Calculated properties

C₄H₃NO₄S₄ (space group P2₁/c, monoclinic) by r2SCAN+rVV10 → conduction-band effective mass 3.10 m0
KMn(HCO2)3 (space group C2/c) by r2SCAN+U → conduction-band effective mass 8.90 m0
Sc₂PoS₂ (space group Immm, orthorhombic) by r2SCAN+rVV10 → conduction-band effective mass 0.62 m0
GdSeAt (space group Pmmn, orthorhombic) by r2SCAN+rVV10 → conduction-band effective mass 5.30 m0
C₁₂H₁₆N₂O₂S (space group P1̄, triclinic) by r2SCAN+rVV10 → conduction-band effective mass 5.60 m0
C₄₀H₂₄F₄N₂O₈Rh₂ (space group P1̄, triclinic) by r2SCAN+rVV10 → conduction-band effective mass 3.10 m0
CoMnCrO₄ (space group P4₁22, tetragonal) by r2SCAN+U → conduction-band effective mass 1.80 m0
CsBS₃O₁₁ (space group P2₁/c, monoclinic) by r2SCAN → conduction-band effective mass 0.80 m0
Y₂H₄Se (space group R3̄m, rhombohedral) by r2SCAN → conduction-band effective mass 0.58 m0
TlBrCl₄ (space group C2/c, monoclinic) by r2SCAN+rVV10 → conduction-band effective mass 1.40 m0
LaCuS₂ (space group Pnma, orthorhombic) by r2SCAN → conduction-band effective mass 1.40 m0
Gd6IrO12 (space group R-3) by r2SCAN → conduction-band effective mass 27.00 m0
CaAlCmO₄ (space group I4mm, tetragonal) by r2SCAN → conduction-band effective mass 0.88 m0
WSeS (space group P-6m2) by r2SCAN+rVV10 → conduction-band effective mass 0.44 m0
MgFe₂NbO₆ (space group P1, triclinic) by r2SCAN+U → conduction-band effective mass 8.00 m0
Rb₃NaAg₂Sb₂ (space group Pm, monoclinic) by r2SCAN+rVV10 → conduction-band effective mass 0.36 m0
Sc2(SO4)3 (space group R-3c) by r2SCAN → conduction-band effective mass 9.20 m0
LiMn₂(PO₄)₂ (space group P2₁, monoclinic) by r2SCAN+U → conduction-band effective mass 3.60 m0
Ac₂O₂(O₂) (space group C2/m, monoclinic) by r2SCAN → conduction-band effective mass 0.82 m0
Ag₂GeS₃ (space group Cmc2₁, orthorhombic) by r2SCAN → conduction-band effective mass 0.20 m0
Rb3AcNp2S6 (space group C2/m) by r2SCAN+rVV10 → conduction-band effective mass 0.49 m0
C12H8N2O4S (space group C2/c) by r2SCAN+rVV10 → conduction-band effective mass 3.30 m0
bismuth orthoborate (space group Pna2₁, orthorhombic) by r2SCAN → conduction-band effective mass 1.10 m0
GeTe₂O₆ (space group C2/c, monoclinic) by r2SCAN → conduction-band effective mass 2.40 m0